When Ga5CuO8 [No. 216] is calculated with DFT (PBEsol), the heat of formation is -1.71 eV per atom. We ran hybrid DFT (HSE06) on CuRuTi4 [No. 123] and found that its mean atomic volume is 15.3 Å^3/atom. When BiPd4Zr3As3 [No. 23] is calculated with DFT (r2SCAN), the mean atomic volume is 21.4 Å^3/atom. We ran MACE-MPA-0 (machine-learned potential) on NiCoZr2 [No. 11] (+0.5% biaxial strain in the (001) plane) and found that its total energy per atom referenced to zero strain is 0.330 meV atom⁻¹ and its mean in-plane stress σ∥ (positive = tensile) is 0.622 GPa. We ran MACE-MPA-0 (machine-learned potential) on CsMg4PAs2 [P4/mmm] (-1% biaxial strain in the (100) plane) (remark: without LO-TO splitting) and found that its ω_max(Γ) is 283 1/cm. When Al2B3As3Sb2 [No. 44] (at 4 GPa) is calculated with MS1, the average DOS within approximately ±0.2 eV of the Fermi level is 0.053 states/eV per atom. When Cd4MgSeS4 [No. 82] is calculated with DFT (PBEsol), the c33 is 70.99 GPa, the c44 is 25.33 GPa, the largest normal-mode wavenumber at the simulation cell's Brillouin-zone center is 333.7 1/cm, the MgCd4S5–MgCd4Se5 mixing energy (I-4 endmembers as reference) is -2.332 meV atom⁻¹, the polycrystalline Poisson's ratio ν (Hill average) is 0.366 and the polycrystalline longitudinal sound velocity is 4.225 km s⁻¹. When Al5P2As2Sb [No. 160] (at 6 GPa) is calculated with DFT (PBEsol), the lowest zone-center optical phonon frequency (negative if imaginary) is 38.01 1/cm. When CuPS3 [No. 136] (at 8 GPa) is calculated with PBEsol+U, the mean atomic volume is 16.7 Å^3/atom. We ran DFT (PBEsol) on Pb6LaCa [No. 225] and found that its heat of formation is -0.43 eV per atom. When CuSr [No. 166] (-3% uniaxial strain along [0001]) is calculated with PBEsol+D3(BJ), the average DOS within approximately ±0.2 eV of the Fermi level is 0.565 states/eV per atom and the average Fermi velocity is 4.804 10⁵ m/s. Experimentally, unstrained BN (cubic, F-43m) has a band gap of 6.4 eV. When BN [F-43m] (+2.4% biaxial strain in the (110) plane) is calculated with hybrid DFT (HSE06), the calculated VBM–CBM gap is 5.68 eV.